Computed values

Fr4AuBr3 (Cmmm), neutral Br-on-Au antisite, 32-atom cell, from the pure elements
functional: DFT (PBEsol)
defect formation energy: -3.52 eV

Ni₅CoS₈ (I4̄m2), neutral sulfur self-interstitial (Sᵢ), 28-atom supercell, referenced to the pure elements
functional: DFT (r2SCAN)
defect formation energy: 3.29 eV

Mg₂EuSb₂ (P3̄m1), neutral magnesium on the europium site (Mg_Eu), 30-atom supercell, referenced to the pure elements
functional: DFT (PBEsol)
defect formation energy: 2.10 eV

TaKO₃ (Cmmm), neutral hydrogen interstitial defect (Hᵢ), 30-atom supercell, referenced to the pure elements
functional: BEEF-vdW
remark: doubtful: it includes the strain energy of another functional's geometry
defect formation energy: 1.44 eV

MoTa₄Se₁₀ (Cm), neutral selenium vacancy (V_Se) (site 1 of 10), 45-atom supercell, referenced to the pure elements
functional: rVV10
remark: doubtful: it relaxed to a cell whose proportions differ from the given one's by over 8%
defect formation energy: 2.37 eV

In₈N₇As (Pm), neutral indium vacancy (V_In) (site 8 of 8), 32-atom supercell, referenced to the pure elements
functional: hybrid DFT (HSE06)
remark: doubtful: it includes the strain energy of another functional's geometry
defect formation energy: 1.35 eV

Ba₆Na₁₆N (Im3̄m), neutral barium on the sodium site (Ba_Na) (6-fold site), 46-atom supercell, referenced to the pure elements
functional: hybrid DFT (HSE06)
remark: doubtful: it includes the strain energy of another functional's geometry
defect formation energy: 0.48 eV

Ta₂MgN₄ (Cmcm), neutral hydrogen interstitial defect (Hᵢ), 42-atom supercell, referenced to the pure elements
functional: hybrid DFT (HSE06)
remark: doubtful: it includes the strain energy of another functional's geometry
defect formation energy: 0.07 eV